DFT results

- cubic zinc(II) selenide: r2SCAN ΔH_f -0.85 eV atom⁻¹; vs experiment: formation enthalpy = -38 kcal/mol (298 K)
- trigonal Re2RaO8 (P-3m1): r2SCAN+rVV10 ΔH_f -2.14 eV atom⁻¹
- Lu0.625Y0.375VO3 (Pnma), random alloy: r2SCAN+U ΔH_f -3.27 eV atom⁻¹
- Lu0.5Bi0.5VO4 (I41/amd), random alloy: r2SCAN ΔH_f -2.67 eV atom⁻¹
- V1.5Ti0.5AlC (P63/mmc), configurationally random alloy: r2SCAN ΔH_f -0.64 eV atom⁻¹
- cubic elemental silver (Fm-3m): r2SCAN ΔH_f 0.00 eV atom⁻¹
- Ba2SmNbO6 (Fm-3m): r2SCAN ΔH_f -3.33 eV atom⁻¹
- WSe1.778S0.222 (P63/mmc), configurationally random alloy: r2SCAN+rVV10 ΔH_f -0.65 eV atom⁻¹
- sulvanite copper niobium sulfide: r2SCAN ΔH_f -0.71 eV atom⁻¹
- Lu1.792In0.208O3 (Ia-3), configurationally random alloy: r2SCAN ΔH_f -3.64 eV atom⁻¹
- orthorhombic BiNb (Pmma): r2SCAN+rVV10 ΔH_f 0.03 eV atom⁻¹
- Ir0.75V0.25O2 (P42/mnm), configurationally random alloy: r2SCAN+U ΔH_f -1.40 eV atom⁻¹
- monoclinic Ta2Ti2C3 (C2/m): r2SCAN ΔH_f -0.88 eV atom⁻¹
- monoclinic TcSO6F (P21/c): r2SCAN+rVV10 ΔH_f -1.45 eV atom⁻¹
- CuGa0.125Al0.875Se2 (I-42d), configurationally random alloy: r2SCAN ΔH_f -0.73 eV atom⁻¹
- Sn0.244Ge0.756Te (Fm-3m), configurationally random alloy: r2SCAN+rVV10 (remark: The cell didn't keep the structure that is given, since the atoms of one kind of site moved 0.16 Å together, so its values are those of a distorted form) ΔH_f -0.09 eV atom⁻¹
- tetragonal AgSmAs2 (P4/nmm): r2SCAN ΔH_f -0.89 eV atom⁻¹
- tetragonal Tl3PdSr4 (P4/mmm): r2SCAN ΔH_f -0.50 eV atom⁻¹
- CaAgP (P-62m): r2SCAN ΔH_f -0.88 eV atom⁻¹
- trigonal CdMg2O3 (P-3m1): r2SCAN ΔH_f -2.35 eV atom⁻¹
- Rh0.375Sn0.625S (Pnma), configurationally random alloy: r2SCAN+rVV10 ΔH_f -0.45 eV atom⁻¹
- trigonal titanium dibromide (P-3m1): r2SCAN+U+rVV10 ΔH_f -1.47 eV atom⁻¹; vs experiment: formation enthalpy = -402 kJ/mol (298.15 K)
- LuAs0.75V0.25O4 (I41/amd), configurationally random alloy: r2SCAN ΔH_f -2.75 eV atom⁻¹
- GaS0.636Te0.364 (P63/mmc), configurationally random alloy: r2SCAN+rVV10 ΔH_f -0.61 eV atom⁻¹
- hexagonal V6SrO11 (P63/mmc): r2SCAN ΔH_f -2.78 eV atom⁻¹
- TaNb3Ru4 (P4/mmm): r2SCAN ΔH_f -0.28 eV atom⁻¹
- TaFeB (I4/mcm), configurationally random alloy: r2SCAN ΔH_f -0.25 eV atom⁻¹
- orthorhombic nickel gallate (Imma): r2SCAN+U ΔH_f -1.95 eV atom⁻¹
- monoclinic CdCa2Br6 (C2/m): r2SCAN+rVV10 ΔH_f -1.87 eV atom⁻¹
- BaSn0.2Zr0.8(PO4)2 (C2/m), configurationally random alloy: r2SCAN ΔH_f -2.98 eV atom⁻¹
- monoclinic Ti8S3 (C2/m): r2SCAN ΔH_f -0.99 eV atom⁻¹
- Ca0.508Ba0.492O (Fm-3m), configurationally random alloy: r2SCAN ΔH_f -2.89 eV atom⁻¹